Computed values

With r2SCAN, we obtain for cadmium titanium nitride (CdTi3N2) (No. 194) (face: (1 0 0), rich: N) an E_surf of the energetically preferred (100) termination in the N-rich limit of 1.75 J m-2 and a work function of the most stable (100) termination in the N-rich limit of 3.72 eV.